{"compound": "zero-bias (short-circuit) capacitor with Ru(0001) contacts on both faces of a P42/nmc Hf₀.₅Zr₀.₅O₂(100) layer", "system": "8 cation planes thick, ordered alloy, clamped to the polar phase's lattice, pseudocubic indices, fourfold axis in the plane along the polar phase's long axis, hcp Ru strained to fit the film, abrupt single-domain model", "method": "PBEsol on r2SCAN+rVV10 geometries", "remark": "not checked against measurements; the electrode is strained by up to 5.9%", "relative energy (same capacitor with a polar film = 0) [meV per formula unit]": 76, "share of the energy relative to the polar capacitor due to the two interfaces and the electric field [J/m2]": 0.16}